According to CCSD(T)//PBE0-D3(BJ), the gas-phase reaction ZnBr → Zn + Br has a DH_298 (bond dissociation enthalpy) of 155.3 kJ mol⁻¹.
At the HSE06 level, a near-interface Si vacancy in SiO₂/Si₀.₇₅Ge₀.₂₅(001) with the Si₀.₇₅Ge₀.₂₅ strained to match Si (3.3 Å from interface 2 on the Si₀.₇₅Ge₀.₂₅ side, at a site with 1 Ge and 3 Si nearest neighbours) (remark: one site in one model) shows a total spin magnetisation in charge state 0 of 0.00 μB and a d(Si–Si), shortest across the vacancy in the 0 charge state of 2.61 angstrom.
At the r2SCAN+rVV10 level, Fe in place of Ti paired with a vacancy of O at the head-to-tail 90° domain wall on (101) in tetragonal PbTiO3 (charge +1, defect at (0.5, 0.5, 0.5) and (0, 0.5, 0.5) of the non-polar parent's cell, one defect per 89 Å² of wall) (remark: not checked against measurements; a lower bound) shows a total barrier to moving the same area of domain wall with no defect present of 0.043 eV.
According to PBEsol, La/F co-substituted polar orthorhombic HfO₂, La at 6.25% of the cation sublattice and F at 3.12% of the anion sublattice (zero stress, one Hf₃₀La₂O₆₂F₂ special quasirandom structure (SQS)) (remark: not checked against measurements) has a unit-cell edge length a of 5.266 angstrom, a lattice constant b of 5.062 angstrom and a unit-cell dimension along the c axis of 5.090 angstrom.
At the B2GP-PLYP-D3(BJ)//ωB97X-D3(BJ) level, the gas-phase dissociative ionization e⁻ + InHF → InH⁺ + F + 2 e⁻ (remark: not checked against measurements) shows a reaction threshold energy from thermochemistry at 0 K of 11.50 eV.
At the ωB97M-V/SMD//B3LYP-D4 level, aqueous-phase Si–N bond cleavage by H2O in the silicon nitride model cluster Si(NHSiH₃)(OH)₂-NHSiH₃ (extra explicit H2O: 3, medium: pure water, mechanism: associative) (remark: this method missed its lab check; in ωB97M-V/SMD it lies below a neighboring minimum, so is no barrier from that side) shows a G(TS3, Si-N breaking) − ΣG(isolated reactants) at 25 °C of 23.9 kJ mol⁻¹.
At the PBEsol (partly with r2SCAN force constants) + T-matrix and Boltzmann transport level, substitutional Cu on the Ga site in hexagonal GaN (net charge -1, 1 unpaired e⁻, 1E20 defects/cc, free-carrier scattering omitted) (remark: the same calculation in r2SCAN missed its lab check on dopants that give free carriers; the defect's scattering is probably a little low; leaves out scattering by the defect's spin or reorientation; sensitive to a small gap between the defect's levels) shows a mean defect-induced phonon scattering rate at 1 THz of 19 ns⁻¹, a mean defect-induced phonon scattering rate at 1.5 THz of 290 ns⁻¹, a mean defect-induced phonon scattering rate at 2 THz of 180 ns⁻¹, a mean defect-induced phonon scattering rate at 3 THz of 120 ns⁻¹, a mean defect-induced phonon scattering rate at 4 THz of 64 ns⁻¹ and a mean defect-induced phonon scattering rate at 6 THz of 52 ns⁻¹.
According to CCSD(T)//ωB97X-D3(BJ), the gas-phase dissociative electron attachment e⁻ + P(OMe)2 → P(OMe)⁻ + OCH3 (remark: not checked against measurements) has a reaction threshold energy from thermochemistry at 0 K of 2.93 eV.
At the r2SCAN+rVV10 level, a pseudomorphic Ni overlayer on Co(0001) (remark: this method missed its lab check on wetting) shows a formation energy per atom of monolayer 1 relative to the unstrained bulk metal (negative = wetting) of -0.14 eV, an incremental formation energy per atom of layer 2 vs. unstrained bulk metal of 0.07 eV, an incremental formation energy per atom of layer 3 vs. unstrained bulk metal of -0.03 eV, a surface energy change Δγ at 1 ML, with the film metal referenced to its bulk of -0.42 J/m2, a −E_ads per atom for the first monolayer, relative to free atoms (positive = bound) of 4.99 eV and an energy per film atom to move the first monolayer from on top of the substrate to just below its top layer of 0.21 eV.
According to optB88-vdW//rev-vdW-DF2, N(CH₃)₂ on Ru(0001) (remark: the same calculation in rev-vdW-DF2 missed its lab check) has a formation energy (gas-phase references: CH₄, NH₃, H₂) of 0.87 eV.
According to ωB97M-V without VV10//ωB97X-D3(BJ), gaseous SnCl(NMe2)2 (name: chlorobis(dimethylamido)tin) (remark: not checked against measurements) has an average static electronic dipole polarizability of 22.1 Å3.
According to ωB97M-V//ωB97X-D3(BJ), the gas-phase dissociative electron attachment e⁻ + nOctSH → CH3CH2CH2CH2CH2CH2CH2 + CH2SH⁻ (parent molecule: 1-octanethiol) (remark: not checked against measurements) has a reaction threshold energy from thermochemistry at 0 K of 2.98 eV.
According to PBEsol, the tetragonal P42/nmc phase of HfO₂ with Al (6.25% of cation sites) and Ce (3.12% of cation sites), charge-balanced by vacancies on 1.56% of the O sublattice (zero stress, one Hf₂₉Al₂CeO₆₃ special quasirandom structure (SQS)) (remark: not checked against measurements; the tetragonal cell is distorted, and is tetragonal only on average) has a smallest pseudocubic lattice constant of 5.052 angstrom, an intermediate edge length of the pseudocubic cell of 5.072 angstrom and a long-axis lattice parameter of the pseudocubic cell of 5.178 angstrom.
According to r2SCAN, an O atom (bonded to 3 In and 1 Zn; 2.82 Å from the defect) at an O vacancy (charge 0; the missing O was bonded to 3 In and 1 Zn; nearest metals In at 1.8 Å, Zn at 1.8 Å, In at 2.2 Å, In at 2.9 Å and Zn at 3.7 Å) in amorphous In-Ga-Zn oxide (In:Ga:Zn = 1:1:2) (remark: not checked against measurements; a learned potential made the glass; with the core hole its sign may differ) has an O 1s BE shift (initial state only) vs. mean O BE of the defect-free film of -0.13 eV and an initial-state chemical shift of the O 1s XPS binding energy from the same atom's defect-free value of 0.08 eV.
According to scalar-relativistic r2SCAN, a free pair of neutral cobalt and nickel atoms (most stable electronic state found, E = 0 for the dissociated atoms) (remark: not checked against measurements; r2SCAN's free Co atom has a configuration that isn't the lowest in CCSD(T)) has an interaction energy at a separation of 1.4 Å of 7.138 eV, an interaction energy at a separation of 1.5 Å of 3.384 eV, an interaction energy at a separation of 1.6 Å of 1.044 eV, an interaction energy at a separation of 1.8 Å of -1.303 eV and an interaction energy at a separation of 2 Å of -1.948 eV.
At the r2SCAN+rVV10 level, a free-standing HfO₂ slab (parent phase: polar orthorhombic Pca21, orientation: (111), cation layers: 5) (polar axis: c, cell: 1x2 (90 Å²), positive face: F⁻ added, negative face: F replaces O, 1 of each per cell) (remark: not checked against measurements) shows an avg. F bond length (F CN = 2, negative polar face) of 2.16 angstrom, a mean QTAIM charge of F coordinated by 2 cations at the negative-polarization surface of -0.78 e, an avg. O bond length (O CN = 2, negative polar face) of 1.99 angstrom, a mean QTAIM charge of O coordinated by 2 cations at the negative-polarization surface of -1.26 e, an avg. O bond length (O CN = 3, negative polar face) of 2.13 angstrom and a mean QTAIM charge of O coordinated by 3 cations at the negative-polarization surface of -1.33 e.
According to ωB97M-V/SMD//B3LYP-D4, the oxidation of the Si–H bond in the silicon cluster model SiH₂(SiH₃)–H by aqueous H₂O₂ (3 additional explicit water molecules, 1 M etchant, single-step oxidation) (remark: this method missed its lab check) has a gas-phase electronic contribution to the activation free energy at 25 °C of 76.8 kJ mol⁻¹, a continuum solvation term of the activation Gibbs energy ΔG‡ at 25 °C of 24.5 kJ mol⁻¹, a zero-point energy contribution to the Gibbs free energy of activation at 25 °C of -1.8 kJ mol⁻¹, a thermal enthalpy correction to ΔG‡ (excluding ZPE) at 25 °C of 0.3 kJ mol⁻¹ and a −TΔS‡ at 25 °C of 45.3 kJ mol⁻¹.
At the harmonic transition-state theory on RPBE//rev-vdW-DF2 level, the reaction CH3C(CH3)NH* → CH3C(CH3)N* + H* on Mo(321) shows a log10(kf/s⁻¹) at 200 °C of 3.2, a log10(kf/s⁻¹) at 300 °C of 4.9, a log10(kf/s⁻¹) at 400 °C of 6.2, a log10 of the reverse rate coefficient in s⁻¹ per surface site at 300 °C, for unit coverages of the reacting species of -0.3 and a log10 of the reaction probability per incident gas molecule at 300 °C of -0.9.
According to RPBE//rev-vdW-DF2, SiClF₃ adsorbed on CoSi(100) exposing both Co and Si atoms (remark: the same calculation in rev-vdW-DF2 missed its lab check) has an adsorption energy (negative values indicate binding) of 0.21 eV and a ΔE_form (ref. HF(g), SiH₄(g), HCl(g), H₂(g)) of -3.95 eV.
At the optB88-vdW//r2SCAN+rVV10 level, an inhibitor layer of (diethylamino)trimethylsilane (bound by SiMe3(NEt2) → SiC7H18N* + ½ H2) on clean Cu(111) (1.48 nm² periodic slab model) (remark: r2SCAN+rVV10 missed its lab check on layers' densities and losses; the full layer is unfavourable at 200 °C and 100 Pa; this layer may not form) shows a coverage at saturation, defined by site exhaustion or by further molecules gaining over 0.5 eV less than the first of 2.0 molecules per nm².
At the HSE06 ΔSCF level, an added F atom (bonded to 2 Al at 1.89 to 1.90 Å and 1 In at 2.40 Å; 0.7 Å into the amorphous Al2O3 from the interface) at an O vacancy with added 2 F (charge 0; 0.5 Å into the amorphous Al2O3 from the interface) in a stack of amorphous InGaZnO₄ capped with amorphous Al₂O₃ (remark: atoms' shifts narrowly missed their lab check; one small model of the interface; includes a wider rearrangement of the stack; atoms move off their sites) shows a F 1s core-level binding energy referenced to the a-InGaZnO₄ VBM (calibrated against one experimental line) of 683.35 eV.
At the r2SCAN level, the Σ51 (117)[1-10] symmetric tilt grain boundary in diamond-cubic C (remark: not checked against measurements) shows a work of separation of the perfect crystal along the grain boundary planes of 11.70 J/m2.
According to HISS, F occupying the oxygen site in amorphous 2:3:1 In-Ga-Zn oxide (fourfold oxygen site, bonds before substitution 1.88 and 2.02 Å to Ga, 2.12 Å to Zn and 2.22 Å to In, εF at the CBM, ½F₂ and ½O₂ as references) (remark: a learned potential made the glass; not checked against measurements; one site in one model) has a defect formation energy, q = +1 of -0.21 eV and a defect formation energy, q = -1 of 0.98 eV.
At the r2SCAN+rVV10 on r2SCAN geometries level, the recoil ejection of Cl from the surface of bare p(2×2) buckled-dimer (100) surface of silicon modified by adding 5.1 HCl per square nanometer (topmost Cl, bonded to 1 surface Si atom, initial velocity along the outward normal, 1.18 nm² supercell, T = 0 K) (remark: the same calculation in r2SCAN missed its lab check on differences between elements' cohesive energies) shows a frozen-geometry removal energy E_rem of neutral Cl of 4.30 eV.